HCHO* → HCO* + H* over Mo(110) carrying 1.1 PhMe/nm², periodic surface cell of 1.75 square nanometres by r2SCAN+rVV10//rev-vdW-DF2 (remark: the same calculation in rev-vdW-DF2 missed its lab check on clean surfaces' barriers; any barrier to entering the layer is left out) → energy of the transition state relative to the gas-phase reactant -2.27 eV
reaction Ru(cymene)(chd)* → Ru(cymene)* + chd* on Ru(0001) precovered with 5.7 CO per nm², 1.59 nm² cell, chd: 1,3-cyclohexadiene, cymene: p-cymene by RPBE//rev-vdW-DF2 (remark: the barrier may be too high, as the path starts above the reactants' lowest state; the path may rise further; any barrier to entering the layer is left out; only an estimate, as no saddle converged) → energy of the transition state relative to the gas-phase reactant 3.62 eV